BaRh2In in R-3m, No. 166 by PBEsol => average DOS within approximately ±0.4 eV of the Fermi level 0.725 states/eV per atom
Hf2Nb2WC5 in R3m, No. 160, boron substituting for carbon (BC) (next to 3 Hf and 3 W), 1 of 20 replaced by TM (remark: doubtful: it includes the strain energy of another functional's geometry) => substitution energy 0.15 eV
CoPdNi in C2/m, No. 12 by HSE06 => average DOS within approximately ±0.2 eV of the Fermi level 0.310 states/eV per atom, spin polarization near the Fermi level -34.38 %, highest spin magnetic moment among all atomic sites 2.245 μB
HfAu4Ga, thin film exposing the (100) face, ~7 Å slab cut parallel to {110} of the tetragonal parent structure, with Ni occupying the outermost Au sites by PBEsol => work function φ 4.31 eV
ScCoNiGa in F-43m, No. 216, neutral cobalt-on-scandium antisite (CoSc), calculated in a cell of 32 atoms by r2SCAN => average nearest-neighbor outward relaxation at the defect site -0.151 Å, maximum atomic displacement in the host lattice 0.182 Å
InGa2N2As in Imm2, No. 44 by r2SCAN => a 3.490 Å, unit cell dimension b 3.629 Å, c-axis lattice parameter 15.13 Å
TiAu2 in I4/mmm, No. 139 by r2SCAN+rVV10 => average DOS within approximately ±0.4 eV of the Fermi level 0.498 states/eV per atom, spin polarization near the Fermi level 42.38 %, highest spin magnetic moment among all atomic sites 0.466 μB
Zr4AuGa in P4/mcc, No. 124, (101) surface, film thickness 8.4 Å by HSE06 => work function φ 3.59 eV
Zr2PtGe2 in P4/mbm, No. 127, (100) surface, film thickness 13.1 Å by r2SCAN+SOC (remark: doubtful: it includes the strain energy of another functional's geometry) => surface energy γ 1.63 J/m2
SnGe2 in I41/amd, No. 141, aluminum substituting for tin (AlSn), 1 of 10 replaced by PBEsol => average DOS within approximately ±0.4 eV of the Fermi level 0.160 states/eV per atom
InGaSSe in R3m, No. 160, cobalt substituting for indium (CoIn) (next to 1 Ga and 3 S), 12.5% Co-doped by CAM-B3LYP => calculated E_LUMO − E_HOMO 2.572 eV, net spin magnetisation per cell 2 μB, highest spin magnetic moment among all atomic sites 2.287 μB
RuPt2NiAl4 in I4/mmm, neutral Ru-on-Ni antisite, 32-atom cell by r2SCAN => average nearest-neighbor outward relaxation at the defect site 0.006 Å, maximum atomic displacement in the host lattice 0.073 Å
LiScTl2F6 in Fm-3m, No. 225, oxygen substituting for fluorine (OF), 1 of 18 replaced by HSE06 => calculated largest gap near E_F 2.785 eV, calculated E_LUMO − E_HOMO 1.931 eV, net spin magnetisation per cell 1 μB, highest spin magnetic moment among all atomic sites 0.800 μB
BaMgZn2Al2 in P-3m1, No. 164 by r2SCAN => average DOS within approximately ±0.4 eV of the Fermi level 0.436 states/eV per atom
Rb2AgPS4 in P-1, No. 2, (001) surface, film thickness 10.1 Å by HSEsol => electron affinity 1.36 eV
VNbW2O10 in P4mm, No. 99, neutral tungsten self-interstitial (W_i), 28-atom host supercell, chemical potentials taken from the elemental phases by r2SCAN+rVV10 (remark: doubtful: it includes the strain energy of another functional's geometry) => formation energy 3.18 eV
SrAuBi in F-43m, No. 216, (110) surface, film thickness 10.0 Å by PBEsol => work function φ 3.04 eV
LiCO2 in P21/c, No. 14, neutral oxygen-site vacancy (VO) (site 1 of 2), calculated in a cell of 32 atoms by HSE06 (remark: doubtful) => calculated largest gap near E_F 2.968 eV
ZrTi2SnSe8 in P2, No. 3 by r2SCAN+D3(BJ) => Sn–neighbour distance averaged over the 6 closest atoms 2.701 Å, Ti–neighbour distance averaged over the 6 closest atoms 2.574 Å
Al3AsSb2 in P63mc, No. 186, (10-10) surface, film thickness 7.3 Å by LDA => ionization energy 5.04 eV
TaMo3S6Se2 in P-6m2, No. 187, phosphorus substituting for sulfur (PS) (site 3 of 3), 1 of 18 replaced by LDA => average DOS within approximately ±0.4 eV of the Fermi level 0.305 states/eV per atom
Fe3Co5Ni2 in Cm by BEEF-vdW => average DOS within approximately ±0.4 eV of the Fermi level 1.081 states/eV per atom, spin polarization near the Fermi level -52.01 %, highest spin magnetic moment among all atomic sites 2.461 μB
Hf2Zr7TiZn10 in I4mm by r2SCAN => E_f -0.29 eV atom⁻¹
Nb14MoIn in P4/mmm, No. 123 by r2SCAN => a 6.614 Å, c-axis lattice parameter 6.604 Å